Formula & Space group & System & Method & Remark & Specific surface energy [J m-2] \\
\hline
CuAlSe2 (copper aluminum selenide) & R3m, no. 160 & (11-20) surface, 11.9 Å film & hybrid DFT (HSE06) & doubtful: it includes the strain energy of another functional's geometry & 0.2 \\